CuIr2Sc3(100) slab (space group Cmmm, orthorhombic), t_film = 9.1 Å by r²SCAN → electronic density of states near the Fermi level (within about 0.2 eV) 0.546 states/eV per atom
GeS2 (space group I-42d, tetragonal) by LDA → calculated largest spacing between adjacent energy levels near the Fermi level 2.559 eV, calculated gap between the highest occupied and lowest unoccupied levels 2.559 eV; vs experimental value: GeS2 (amorphous, glass): optical gap = 3.2 eV (approximate)
GaHgSbTe(11-20) slab (space group R3m, rhombohedral), t_film = 4.4 Å by N12-SX → electron affinity χ 3.43 eV
Ta3Al2C (space group P4132), Mo substituting for Ta, 1 in 12 by PBEsol (remark: doubtful) → energy of substitution 0.51 eV
Pd13Te3 (space group Fd-3m, cubic), point defect Se(Te) (site 1 of 2), substitution level 1/6 by r2SCAN-L → electronic density of states near the Fermi level (within about 0.4 eV) 0.640 states/eV per atom
Ba6SbAsCl2Br4 (space group I4/mmm, tetragonal) by r²SCAN → atomic volume 42.0 Å^3/atom
AgSr8(100) slab (space group I4/mmm, tetragonal), t_film = 6.8 Å by HSE06 (remark: doubtful: it includes the strain energy of another functional's geometry) → surface energy σ 0.30 J m-2
pyrite-type GeN2, point defect Ga(N), substitution level 1/16 by r²SCAN → unit-cell edge length a 4.824 Å, average nearest-neighbor distance at the doped site 1.779 Å, relative change in mean atomic volume 9.602 %
InK4Br4Cl (space group I4/m, tetragonal) by PET-OMAD-S (machine-learned potential) → E_form -1.63 eV per atom
NaBGeO4 (space group I-4), (100) surface, 9.6 Å film by r²SCAN → surface energy σ 1.48 J m-2
TiHfAsP(11-20) slab (space group P-3m1, trigonal), t_film = 9.0 Å by PET-MAD-S 1.6 (machine-learned potential) → surface energy σ 1.79 J m-2
SnCuAg2Se4 (space group I-42m, tetragonal), point defect Se(Sn)^{×}, 32-atom simulation cell by HISS → electronic density of states near the Fermi level (within about 0.4 eV) 0.407 states/eV per atom
Ni5Pd2Co3 (space group Cm, monoclinic), point defect Va(Ni)^{×} (next to 4 Co and 8 Ni), 30-site supercell, all Δμ = 0 relative to the elemental phases by PBEsol → formation energy E_f 1.76 eV
VScB4 (space group P6/mmm, hexagonal) by r²SCAN → electronic density of states near the Fermi level (within about 0.2 eV) 0.196 states/eV per atom
ferroelectric orthorhombic ZrO2, point defect Ba(Zr), substitution level 1/16 by PBEsol (remark: doubtful: two programs disagree under PBEsol) → energy of substitution 7.22 eV
PdRuTi4(101) slab (space group P4/mmm, tetragonal), t_film = 8.7 Å by MACE-MPA-0 (machine-learned potential) → surface energy σ 2.20 J m-2
ZrAg2Rb2S2Se2 (space group C2, monoclinic) by HSE06 → calculated largest spacing between adjacent energy levels near the Fermi level 2.703 eV, calculated gap between the highest occupied and lowest unoccupied levels 2.703 eV
Fe2P2O7(010) slab (space group P2_1/c, monoclinic), t_film = 4.9 Å by r²SCAN → electron affinity χ 3.94 eV
YbHgSn (space group P63mc), (11-20) surface, 9.6 Å film by TM (remark: doubtful: it includes the strain energy of another functional's geometry) → surface energy σ 1.07 J m-2
Ni3Si (space group I4/mmm) by PBEsol → electronic density of states near the Fermi level (within about 0.4 eV) 0.935 states/eV per atom
ordered MoS0.5Te1.5 (space group Pmn2_1, orthorhombic) by rev-vdW-DF2 → calculated direct band gap 0.843 eV
CoIrRu (space group I4mm, tetragonal), point defect Pd(Ru), substitution level 1/9 by r2SCAN+rVV10 → electronic density of states near the Fermi level (within about 0.4 eV) 1.099 states/eV per atom, spin polarization near the Fermi level -11.65 %, total magnetic moment per cell 17.88 μB, maximum spin magnetic moment on a single atom 1.854 μB
Bi3Te2S (space group P-3m1, trigonal), Bi-site vanadium (next to 3 S), substitution level 1/18 by BEEF-vdW (remark: doubtful: it includes the strain energy of another functional's geometry) → energy of substitution 0.05 eV
Ga3Sc4Ge (space group Pmm2, orthorhombic), point defect Sn(Ga) (site 1 of 3), substitution level 1/12 by BEEF-vdW (remark: doubtful: it includes the strain energy of another functional's geometry) → energy of substitution 0.10 eV